{"compound": "amorphous InGaZnO4 with a low mass density of 5.53 g cm⁻³", "system": "Ga atom (bonded to 4 O at 1.80 to 1.88 Å), undefected host, quenched structure no. 1", "method": "LAK on r2SCAN geometries", "remark": "such values missed their lab check; a learned potential made the glass", "⁷¹Ga C_Q [MHz]": -10.4}
{"compound": "amorphous Ga2O3", "system": "Ga atom (bonded to 5 O; 3.22 Å from the defect) at an O vacancy holding one H (charge +1; as H on metal; the missing O was bonded to 4 Ga; nearest metals Ga at 1.8 Å, Ga at 2.1 Å, Ga at 2.2 Å, Ga at 2.3 Å and Ga at 3.4 Å)", "method": "r2SCAN", "remark": "such values missed their lab check; a learned potential made the glass", "⁷¹Ga C_Q [MHz]": -16.7, "asymmetry η_Q of the quadrupole coupling tensor": 0.55}